Q: What does MACE-MPA-0 (machine-learned potential) give for the (10-10) facet of hexagonal Ta$_{2}$Fe$_{3}$Co intermetallic in P6$_{3}$/mmc, No. 194 (4.1 Å thick film)?
A: The γ$_{surf}$ is 2.59 J/m2.

Q: What does HSE06 give for the (100) facet of monoclinic Pd$_{2}$Au$_{3}$Sn$_{2}$ intermetallic in C2/m, No. 12 (9.2 Å thick film)?
A: The E$_{vac}$ − E$_{F}$ is 4.60 eV.

Task: estimate the HSE06 result for KYO2 in P63/mmc.
Answer: computed E$_{g}$ 5.71 eV

Task: estimate the r2SCAN result for P substituting for S (5-fold site) in CsLiMgS2 in C2/m (1 in 12).
Answer: computed width of the largest electronic gap close to E$_{F}$ 2.015 eV and computed HOMO-LUMO gap 1.014 eV

Task: estimate the AM05 result for Ta substituting for Mg in AlB2-type MgB2 in P6/mmm (1 in 18) (remark: doubtful: it includes the strain energy of another functional's geometry).
Answer: energy of substitution -2.09 eV

Q: What does HSE06 give for a neutral Pb-on-Cd antisite (next to 2 Se and 2 Te) in PbCd3Se3Te in Pmm2 (32-atom cell)?
A: The computed width of the largest electronic gap close to E$_{F}$ is 1.728 eV and the computed HOMO-LUMO gap is 1.728 eV.

Task: estimate the LDA result for rhombohedral cadmium rhodium fluoride CdRhF$_{6}$ in R-3, No. 148.
Answer: computed width of the largest electronic gap close to E$_{F}$ 1.704 eV and computed HOMO-LUMO gap 0.000 eV

Task: estimate the PBEsol result for tetragonal barium lanthanum oxide BaLa$_{2}$O$_{2}$ in I4/mmm, No. 139.
Answer: E$_{form}$ -2.25 eV/atom

Q: What does r2SCAN give for a neutral Te-on-Se antisite (next to 3 Cd and 1 Hg) in Cd2HgSe2Te in Cm (36-atom cell, from the pure elements)?
A: The ΔE$_{f}$ is 0.36 eV.

Task: estimate the HSE06 result for Bi2SO6 in C2/c.
Answer: shortest interatomic distance d$_{min}$ 1.472 Å

Q: What does HSE06 give for I substituting for Se in W3Se2Te4 in P-6m2 (1 in 8) (remark: doubtful: it includes the strain energy of another functional's geometry)?
A: The energy of substitution is 2.04 eV.

Task: estimate the optPBE-vdW result for orthorhombic ordered Mg$_{0.25}$Zn$_{0.75}$Se$_{0.125}$S$_{0.375}$Te$_{0.5}$ in Fmm2, No. 42.
Answer: mean atomic volume 26.2 Å^3/atom

Task: estimate the MACE-MPA-0 (machine-learned potential) result for SrMnIrP2 in I-4m2.
Answer: Voigt–Reuss–Hill shear modulus 35.16 GPa, Hill Young's modulus E$_{H}$ 90.33 GPa, elastic modulus C$_{11}$ 167.7 GPa, elastic modulus C$_{12}$ 34.52 GPa, elastic modulus C$_{13}$ 52.31 GPa and elastic modulus C$_{33}$ 67.59 GPa

Task: estimate the EV93 result for orthorhombic nickel tin antimonide Ni$_{3}$Sn$_{2}$Sb in Cmcm, No. 63.
Answer: density of states within about 0.4 eV of the Fermi energy 0.483 states/eV per atom

Task: estimate the HSE06 result for tetragonal ZrIr$_{2}$In intermetallic in I4/mmm, No. 139.
Answer: density of states within about 0.2 eV of the Fermi energy 0.199 states/eV per atom and mean carrier speed at the Fermi energy 9.911 10⁵ m/s

Q: What does r2SCAN+rVV10 give for the (010) surface of Na2CN2 in C2/m (4.9 Å film)?
A: The CBM depth below vacuum is 1.32 eV.

Task: estimate the HSE06+D3(BJ) result for a substitutional Cl impurity at the S site in ordered ReS₀.₅Te₁.₅ in P1̄, No. 2 (site fraction 1/6).
Answer: computed width of the largest electronic gap close to E$_{F}$ 0.742 eV and computed HOMO-LUMO gap 0.000 eV

Q: What does HSE06 give for the (10-10) facet of hexagonal calcium palladium indium germanide Ca$_{3}$Pd$_{2}$In$_{3}$Ge in P-62m, No. 189 (19.7 Å thick film) (remark: doubtful: it includes the strain energy of another functional's geometry)?
A: The γ$_{surf}$ is 0.84 J/m2.

Task: estimate the PET-OMat-S+D3(BJ) (machine-learned potential) result for a neutral missing B atom (VB) (next to 4 P) in trigonal Al$_{3}$As$_{2}$B$_{3}$P$_{4}$ in P3m1, No. 156 (48-atom host supercell, chemical potentials taken from the elemental phases).
Answer: ΔE$_{f}$ 2.03 eV

Q: What does PBEsol give for neutral antisite Sb on the Pd sublattice (SbPd) (next to 2 Mg, 7 Pd and 3 Sb) in monoclinic magnesium palladium antimonide MgPd$_{4}$Sb in C2/m, No. 12 (36-atom host supercell, chemical potentials taken from the elemental phases)?
A: The ΔE$_{f}$ is 0.50 eV.

Task: estimate the Stillinger-Weber (force field) result for the (110) facet of orthorhombic ordered CdS$_{0.75}$Se$_{0.25}$ in Pmn2$_{1}$, No. 31 (10.9 Å thick film).
Answer: γ$_{surf}$ 0.86 J/m2

Q: What does PBEsol give for Sn on the Si site (SnSi) in tetragonal CaCo$_{2}$GeSi in I4mm, No. 107 (1 in every 5 substituted)?
A: The energy of substitution is 1.45 eV.

Q: What does PBEsol give for the (110) facet of cubic MnRh$_{2}$Ga intermetallic in Fm-3m, No. 225 (6.3 Å thick film) (remark: doubtful)?
A: The spin polarization around the Fermi energy is 36.23 %.

Q: What does PBEsol give for LaAuCuGa2 in P4/nmm?
A: The E$_{form}$ is -0.58 eV/atom.